Calculated properties

r2SCAN gives Ba2RuPdGa6 (space group R-3m) a Re(ε) at 633 nm of 4.3 and an ε_2 at 633 nm of 15.
r2SCAN predicts that Pd3Sb2S2 (space group I213) has an average volume per atom of 20.0 A^3/atom.